| Formula | System | Method | Remark | ΔG_ads (harmonic approximation, 200 °C, 10 Pa) [eV] | ΔG_ads (harmonic approximation, 300 °C, 10 Pa) [eV] | ΔG_ads (harmonic approximation, 400 °C, 10 Pa) [eV] |
|---|---|---|---|---|---|---|
| AlH2(acac) adsorbed on Al/Cu-terminated θ-CuAl2(101) | acac: acetylacetonate | optB88-vdW//rev-vdW-DF2 | the same calculation in rev-vdW-DF2 missed its lab check on binding energies | -0.11 | 0.21 | 0.52 |
| CH3CH(CH3)NCHCHNC(CH2)CH3 on (010)-oriented NiSi with a mixed Ni/Si terminating layer (crystal axes chosen so that b < a < c) | - | RPBE//rev-vdW-DF2 | the same calculation in rev-vdW-DF2 missed its lab check on binding energies; may include a sideways shift of the top layer, which this method favours | -0.38 | -0.03 | 0.31 |
| SiF3I adspecies on the Si termination of Mo5Si3(110) | - | optB88-vdW//rev-vdW-DF2 | the same calculation in rev-vdW-DF2 missed its lab check on binding energies | 0.81 | 1.05 | 1.29 |
| Ni(dmap)2 adsorbed on Al-terminated NiAl(100) | dmap: 1-dimethylamino-2-propoxide | optB88-vdW//rev-vdW-DF2 | the same calculation in rev-vdW-DF2 missed its lab check on binding energies; a bond is so stretched that an adsorbate may be little more than its pieces | -4.51 | -4.21 | -3.91 |
| F adatom on Ir(100) | - | r2SCAN+rVV10//rev-vdW-DF2 | the same calculation in rev-vdW-DF2 missed its lab check on binding energies | -2.82 | -2.61 | -2.41 |
| Al(CH3CH(CH2)CH3)F2 adsorbate on Ni2Al3(10-11) with Al termination | - | r2SCAN+rVV10//rev-vdW-DF2 | the same calculation in rev-vdW-DF2 missed its lab check on binding energies | -1.28 | -0.99 | -0.71 |
| Zr(CH3)2Cp2 adsorbed on Si-terminated ZrSi2(021) (axes c < a < b) | - | r2SCAN+rVV10//rev-vdW-DF2 | the same calculation in rev-vdW-DF2 missed its lab check on binding energies | 0.06 | 0.35 | 0.64 |
| c-CH2CH2CH2CH2CH2CH2 on Ti5Si3(0001) with mixed Si/Ti termination | - | rev-vdW-DF2 | this method missed its lab check on binding energies; the program warned about an electronic state | 0.41 | 0.64 | 0.86 |
| OCHCHCO(ads) on Rh(100) | - | optB88-vdW//rev-vdW-DF2 | the same calculation in rev-vdW-DF2 missed its lab check on binding energies | -1.35 | -1.04 | -0.73 |
| Al(dmap)(CH3)2 adsorbed on Al/Cu-terminated η2-CuAl(001) (axes b < c < a) | dmap: 1-dimethylamino-2-propoxide | r2SCAN+rVV10//rev-vdW-DF2 | the same calculation in rev-vdW-DF2 missed its lab check on binding energies | -0.62 | -0.31 | 0.00 |
| C2H6 adsorbed on Al/Ru-terminated RuAl(110) | - | r2SCAN+rVV10//rev-vdW-DF2 | the same calculation in rev-vdW-DF2 missed its lab check on binding energies; the slab's lower magnetic state isn't used | 0.56 | 0.77 | 0.97 |